DFT results

PBEsol predicts that AlN, layered hexagonal, buckling suppressed by constraint, cation-site dopants Zn (12.5%) and Si (12.5%) (relaxed lattice parameters and positions (zero stress), one Al₃₆Zn₆Si₆N₄₈ SQS, no configurational averaging) (remark: the same calculation in HSE06 missed its lab check) has a calculated bandgap (counting any defect levels) of 2.03 eV.

r²SCAN gives an O atom (bonded to 2 In and 1 Ga; 3.00 Å from the defect) at an O vacancy holding one H (charge -1; as H on metal; the missing O was bonded to 2 In and 2 Ga; nearest metals Ga at 1.8 Å, Ga at 2.2 Å, In at 2.3 Å, In at 2.3 Å and Ga at 3.4 Å) in amorphous In-Ga-Zn oxide (In:Ga:Zn = 4:1:1) (remark: not checked against measurements; a learned potential made the glass; the structure isn't a minimum in HSE06; it may ionize in a larger cell; metals trap two of the electrons, and in HSE06 such forms are almost never as stable as charge +1; without the cell's charged background, about 0.2 eV higher per unit of positive charge; with the core hole its sign may differ) an initial-state oxygen 1s core-electron binding energy minus its mean value in the film without defects of -0.83 eV and an initial-state O 1s core-level shift (CLS) from the same atom's binding energy in the pristine structure of 0.08 eV.

PBEsol predicts that the (6 5 1̄) free surface of W (Im3̄m) (unreconstructed (110) vicinal) (remark: not checked against measurements) has an E_surf of 3.76 J/m².

RPBE//rev-vdW-DF2 predicts that the reaction OSiO* → SiO* + O* on Al/Ir-terminated IrAl(110) has an E_TS − E_IS, with the adsorbed reactant as initial state of 1.59 eV.